Calculated properties

At the DFT (r2SCAN) level, an In atom (neighbours O at 2.10, 2.11, 2.16, 2.25 and 2.31 Å; H at 2.02 Å; nearest metal In at 3.23 Å; 2.02 Å from the defect) at an O vacancy holding one H (charge +1; as H on metal; the missing O was bonded to 4 In; nearest metals In at 2.1 Å, In at 2.2 Å, In at 2.2 Å, In at 2.4 Å and In at 3.8 Å) in amorphous In-Zn oxide (In:Zn = 5:1) (remark: not checked against measurements; a learned potential made the glass; includes a lasting rearrangement of the glass; without the cell's charged background, about 0.2 eV higher per unit of positive charge; with the core hole its sign may differ) shows an initial-state In 1s binding-energy shift (relative to its element's mean in the defect-free film) of 0.13 eV and an initial-state In 1s binding-energy shift (relative to the same atom without the defect) of 0.25 eV.